Calculated properties

Q: What does PBEsol+DMFT give for cubic Ti₃Sn in Pm3̄m, no. 221?
A: The max. long-lived d moment (PM state) is 0.371 Bohr magnetons, the largest instantaneous d-shell moment m_inst is 1.700 Bohr magnetons and the quasiparticle mass enhancement is 1.354.

Task: estimate the PBEsol+DMFT result for Fe2PdPtNi4B4 in Amm2.
Answer: max. long-lived d moment (PM state) 1.367 Bohr magnetons, largest instantaneous d-shell moment m_inst 2.147 Bohr magnetons and quasiparticle mass enhancement 2.297

Task: estimate the PBEsol+DMFT result for orthorhombic Ti₂GaGe₃ in Amm2, no. 38 (biaxially strained by +1.6% in the (001) plane).
Answer: max. long-lived d moment (PM state) 0.097 Bohr magnetons, largest instantaneous d-shell moment m_inst 1.640 Bohr magnetons and quasiparticle mass enhancement 1.136

Q: What does PBEsol+DMFT give for rhombohedral dimolybdenum nitride (Mo₂N) in R3̄m, no. 166 (8 GPa)?
A: The max. long-lived d moment (PM state) is 0.100 Bohr magnetons, the largest instantaneous d-shell moment m_inst is 1.736 Bohr magnetons and the quasiparticle mass enhancement is 1.126.